formula, symmetry, case, method, remark, result
Nb3CrC4, Pm-3m, +1% biaxial strain in the (001) plane, AM05, -, calculated band gap 0.00 eV
Cd3HgSb4As4, R3m, +4.5% biaxial strain in the (0001) plane, r2SCAN-L, doubtful, energy relative to the unstrained cell 17.17 meV/atom
GaVO4, F-43m, on the lattice of AlVO4, HSE06 hybrid DFT, -, calculated smallest direct gap 5.867 eV
Al4NP3, Amm2, -, GFN1-xTB (tight binding), -, shear modulus (Hill average) 34.62 GPa; Young's modulus (Hill average) 89.52 GPa; Poisson's ratio (Hill average) 0.293; Vickers hardness (empirical estimate) 5.228 GPa; longitudinal speed of sound in a polycrystal 7.162 km/s; transverse speed of sound in a polycrystal 3.876 km/s
ZrPtSn, P-62m, -, PBEsol+SOC, "doubtful: the average over energy may be far from the value at the Fermi level itself, and can even change the other way", density of states within about 0.2 eV of the Fermi level 0.606 states/eV per atom
LiGaS2, I-42d, -, r2SCAN+rVV10, -, formation energy -1.25 eV per atom
CaMg2VO4, Cmmm, -, HISS, not the ground state, magnetic moment 0.38 μB per atom
LiRhS2, P-3m1, -, DFT (PBEsol), doubtful, mean electronic relative permittivity 14.75; long-wavelength refractive index (mean over directions) 3.841